Ti(OMe)4 adsorbed on α-quartz SiO2(0001) with 9.7 geminal silanols per nm², coverage 0.70 per nm², intact / rev-vdW-DF2//r2SCAN+rVV10 (remark: the same calculation in r2SCAN+rVV10 missed its lab check; counts from the monomer, though the vapour can be largely dimers) / adsorption energy (negative if bound): -0.81 eV